Simulation summary

Within r²SCAN+D3(BJ)-ATM, a neutral Sb-on-Te antisite defect (SbTe) (next to 2 Bi, 3 Li and 1 Sb) in monoclinic Bi1 Li2 Sb1 Te4 in P2/m, #10 (32-atom cell, from the pure elements) (remark: doubtful: it includes the strain energy of another functional's geometry) is found to have a formation enthalpy of 1.28 eV. orthorhombic ordered K0.5Li0.5CuCl2(001) surface in I222, #23 (8.0 Å film) was studied in HSE06 hybrid DFT, where its calculated band-gap energy equals 4.06 eV. Within r²SCAN+SOC, tetragonal As1 Ca1 Cu1 F1 in P4/nmm, #129 is found to have a N(E) within ~0.4 eV of EF of 0.374 states/eV per atom. Within WC, orthorhombic Au1 K1 Se1(010) surface in Cmcm, #63 (12.2 Å film) is found to have a surface formation energy of 0.24 J m-2.